Simulation summary

formula	space group	theory	mean distance from the Cd site to its 4 nearest neighbours [Å]
monoclinic Sn₂GeCdSe₄	Pm, monoclinic	r2SCAN+rVV10	2.749
monoclinic ordered Hg₀.₅Cd₀.₅S₀.₅Se₀.₅	Cm, monoclinic	HSE06 hybrid DFT	2.604
Cd2Zn2TeS3	Cm	HSE06 hybrid DFT	2.580
monoclinic ordered CdGeSb₁.₅P₀.₅	C2, monoclinic	r2SCAN meta-GGA	2.758